DFT results

HSE06 run on near-interface V_O–H complex for SiO₂ on Si₀.₅Ge₀.₅(001) pseudomorphically strained to Si, distance from interface 1 into the Si₀.₅Ge₀.₅: 0.3 Å (remark: one site in one model; shallow levels aren't counted) finished: stable charge with the Fermi level at the VBM of Si0.5Ge0.5 = 1 e, stable charge with the Fermi level at the CBM of Si0.5Ge0.5 = -1 e